1. orthorhombic BaNi2Si (100) (#59), film 8.0 angstroms in thickness: r²SCAN electron work function 2.74 eV
2. tetragonal CaRh2Ge2 (100) (#129), film 6.3 angstroms in thickness: SOGGA electron work function 3.92 eV